rev-vdW-DF2 predicts that the reaction SiH2F2* → SiHF2* + H* on Rh(100) (remark: this method missed its lab check; it probably has a faster way to split; no saddle was found on the path; a reactant or product has no intact minimum) has an energy of the proposed path's top relative to the gas-phase reactant of -0.19 eV.

rev-vdW-DF2 gives the reaction SiH2Cl2* → SiHCl2* + H* on Si-terminated NbSi2(10-12) precovered with 5.2 I per nm² (1.53 nm² cell) (remark: this method missed its lab check on clean surfaces' barriers; the layer rearranges into a higher form than its reference, and a lower one may exist; the barrier may be far too high, as the top wasn't joined to the reactant; any barrier to entering the layer is left out; no saddle, as the path falls straight to the products) an energy of the proposed path's top relative to the gas-phase reactant of -0.13 eV.

rev-vdW-DF2 gives the dissociation of adsorbed Ni(CH₂CHCH₂)₂ into adsorbed Ni(CH₂CHCH₂) and CH₂CHCH₂ on the Ni/Si-terminated NiSi(111) surface bearing 2.6 N(CH₃)₂ per nm² (supercell area of 1.16 nm²) (remark: this method missed its lab check on clean surfaces' barriers; the layer rearranges into a higher form than its reference, and a lower one may exist; any barrier to entering the layer is left out; no saddle was found on the path) an energy of the proposed path's top relative to the gas-phase reactant of -1.25 eV.

rev-vdW-DF2 gives the reaction SiH2I2* → SiH2I* + I* on Mo(110) (remark: this method missed its lab check; it probably has a faster way to split; no saddle, as the path falls straight to the products; a reactant or product has no intact minimum; further bonds break past the saddle) an energy of the proposed path's top relative to the gas-phase reactant of -0.77 eV.

r²SCAN+rVV10//rev-vdW-DF2 gives MoF₅* → MoF₄* + F* on the Si-terminated tetragonal MoSi₂(112) surface with 3.2 N(CH₃)₂/nm² preadsorbed (supercell area of 1.24 nm²) (remark: the same calculation in rev-vdW-DF2 missed its lab check on clean surfaces' barriers; no saddle, as the path falls straight to the products; further bonds break past the saddle) an energy of the proposed path's top relative to the gas-phase reactant of -2.76 eV.